DFT results

r²SCAN+rVV10 predicts that the 121Sb Mössbauer spectrum of K3ScSb2Se6 (C2/m) has an isomeric shift of Sb referred to InSb of -8.26 mm/s, a Sb quadrupole coupling constant of 0.37 mm/s, a V_zz(Sb) of -0.84 ×10²¹ V/m² and an EFG asymmetry parameter η at the Sb site of 0.03. r²SCAN+rVV10 gives the 121Sb Mössbauer spectrum of K8Sb2Te (Immm) an isomeric shift of Sb referred to InSb of 1.14 mm/s, a Sb quadrupole coupling constant of 2.43 mm/s, a V_zz(Sb) of -5.55 ×10²¹ V/m² and an EFG asymmetry parameter η at the Sb site of 0.11. r²SCAN+rVV10 gives the 121Sb Mössbauer resonance in RbCaSbS4 (P21/m) an isomeric shift of Sb referred to InSb of 3.01 mm/s, a Sb quadrupole coupling constant of 0.93 mm/s, a V_zz(Sb) of 2.12 ×10²¹ V/m² and an EFG asymmetry parameter η at the Sb site of 0.98. r²SCAN+rVV10 gives the 121Sb Mössbauer resonance in LaYSb (I4/mmm) an isomeric shift of Sb referred to InSb of 1.65 mm/s, a Sb quadrupole coupling constant of -0.33 mm/s, a V_zz(Sb) of 0.76 ×10²¹ V/m² and an EFG asymmetry parameter η at the Sb site of 0.00.